Simulation summary

formula & symmetry & functional & wavenumber of the lowest-lying optical phonon at the Brillouin zone centre (negative if imaginary) [1/cm] \\
\hline
MgPdTe & F-43m & DFT (PBEsol) & 118.1 \\